DFT results

Q: What does HSE give for Be1 S4 Zn3 (R3m)?
A: The lattice thermal conductivity (LTC) along the highest-LTC direction, HSE06-BTE, 300 K is 17.42 W/m·K.

Task: estimate the HSE result for O4 Pt1 Sn1 (I4₁md) (temperature: 300).
Answer: lattice thermal conductivity (LTC) along the highest-LTC direction, HSE06-BTE, 300 K 48.51 W/m·K, mean lattice contribution to the thermal conductivity at 300 K with all elements monoisotopic (Boltzmann equation, HSE06) 36.88 W/m·K, τ_4ph⁻¹/τ_tot⁻¹ for heat-carrying phonons at T = 300 K (HSE06, Boltzmann equation) 7.1 %, thermal-conductivity-weighted median phonon mean free path at 300 K from HSE06 BTE calculations 102.5 nm, phonon thermal conductivity along a at 300 K from the BTE with HSE06 force constants 29.52 W/m·K and b-axis lattice thermal conductivity at 300 K (HSE06, phonon BTE) 29.52 W/m·K

Task: estimate the HSE result for Al6 Ir1 O12 (R3̄) (temperature: 300) (remark: without scattering by spins).
Answer: lattice thermal conductivity (LTC) along the highest-LTC direction, HSE06-BTE, 300 K 10.06 W/m·K, mean lattice contribution to the thermal conductivity at 300 K with all elements monoisotopic (Boltzmann equation, HSE06) 9.35 W/m·K, phonon thermal conductivity along a at 300 K from the BTE with HSE06 force constants 8.98 W/m·K, b-axis lattice thermal conductivity at 300 K (HSE06, phonon BTE) 8.98 W/m·K and HSE06 κph(300 K) along the crystallographic c axis from the Peierls–Boltzmann equation 10.06 W/m·K

Task: estimate the HSE result for Dy3 Te2 Tl1 (Immm) (temperature: 300) (remark: without scattering by electrons; metallic, and in good metals electrons carry most of the heat; the lattice part leaves out scattering by electrons, so may be too high).
Answer: lattice thermal conductivity (LTC) along the highest-LTC direction, HSE06-BTE, 300 K 14.22 W/m·K, mean lattice contribution to the thermal conductivity at 300 K with all elements monoisotopic (Boltzmann equation, HSE06) 9.72 W/m·K, phonon thermal conductivity along a at 300 K from the BTE with HSE06 force constants 7.51 W/m·K, b-axis lattice thermal conductivity at 300 K (HSE06, phonon BTE) 14.22 W/m·K and HSE06 κph(300 K) along the crystallographic c axis from the Peierls–Boltzmann equation 7.10 W/m·K

Task: estimate the HSE result for Be1 Cd1 Te2 (I4̄2d) (temperature: 300).
Answer: lattice thermal conductivity (LTC) along the highest-LTC direction, HSE06-BTE, 300 K 7.41 W/m·K, mean lattice contribution to the thermal conductivity at 300 K with all elements monoisotopic (Boltzmann equation, HSE06) 7.29 W/m·K, τ_4ph⁻¹/τ_tot⁻¹ for heat-carrying phonons at T = 300 K (HSE06, Boltzmann equation) 11.0 %, thermal-conductivity-weighted median phonon mean free path at 300 K from HSE06 BTE calculations 168.1 nm, phonon thermal conductivity along a at 300 K from the BTE with HSE06 force constants 7.41 W/m·K and b-axis lattice thermal conductivity at 300 K (HSE06, phonon BTE) 7.41 W/m·K

Q: What does HSE give for Al2 Ga2 O9 Sb2 (Pbam) (temperature: 300)?
A: The lattice thermal conductivity (LTC) along the highest-LTC direction, HSE06-BTE, 300 K is 6.37 W/m·K, the mean lattice contribution to the thermal conductivity at 300 K with all elements monoisotopic (Boltzmann equation, HSE06) is 4.93 W/m·K, the τ_4ph⁻¹/τ_tot⁻¹ for heat-carrying phonons at T = 300 K (HSE06, Boltzmann equation) is 19.5 %, the thermal-conductivity-weighted median phonon mean free path at 300 K from HSE06 BTE calculations is 46.2 nm, the phonon thermal conductivity along a at 300 K from the BTE with HSE06 force constants is 3.80 W/m·K and the b-axis lattice thermal conductivity at 300 K (HSE06, phonon BTE) is 4.44 W/m·K.

Q: What does HSE give for Ca5VO6 (C2/m) (temperature: 300) (remark: without scattering by spins)?
A: The lattice thermal conductivity (LTC) along the highest-LTC direction, HSE06-BTE, 300 K is 17.81 W/m·K, the mean lattice contribution to the thermal conductivity at 300 K with all elements monoisotopic (Boltzmann equation, HSE06) is 14.96 W/m·K, the phonon thermal conductivity along a at 300 K from the BTE with HSE06 force constants is 13.19 W/m·K, the b-axis lattice thermal conductivity at 300 K (HSE06, phonon BTE) is 17.81 W/m·K and the HSE06 κph(300 K) along the crystallographic c axis from the Peierls–Boltzmann equation is 13.22 W/m·K.

Q: What does HSE give for monoclinic gallium(III) sulfide (temperature: 300)?
A: The lattice thermal conductivity (LTC) along the highest-LTC direction, HSE06-BTE, 300 K is 10.17 W/m·K, the mean lattice contribution to the thermal conductivity at 300 K with all elements monoisotopic (Boltzmann equation, HSE06) is 7.67 W/m·K, the τ_4ph⁻¹/τ_tot⁻¹ for heat-carrying phonons at T = 300 K (HSE06, Boltzmann equation) is 12.3 %, the thermal-conductivity-weighted median phonon mean free path at 300 K from HSE06 BTE calculations is 99.4 nm, the phonon thermal conductivity along a at 300 K from the BTE with HSE06 force constants is 7.75 W/m·K and the b-axis lattice thermal conductivity at 300 K (HSE06, phonon BTE) is 6.05 W/m·K.